{"compound": "the gas-phase protolysis HfF4 + CH3OH → Hf(CH3O)F3 + HF", "method": "collision-limit rate theory on PBE0-D3(BJ)//ωB97X-D3(BJ)", "remark": "the same calculation in ωB97M-V missed its lab check on rates; no saddle was found, and the real rate may be far lower", "upper bound on log10(k_∞/cm³ molecule⁻¹ s⁻¹) at 100 °C": -13.6, "upper bound on log10(k_∞/cm³ molecule⁻¹ s⁻¹) at 200 °C": -12.8, "upper bound on log10(k_∞/cm³ molecule⁻¹ s⁻¹) at 300 °C": -12.2, "upper bound on log10(k_∞/cm³ molecule⁻¹ s⁻¹) at 400 °C": -11.8}